{"formula": "ordered In₀.₆Ga₀.₄As₀.₈Sb₀.₂", "sg": "R3m", "xc": "rSCAN", "remark": "doubtful: it includes the strain energy of another functional's geometry", "ΔEf [eV/atom]": -0.32}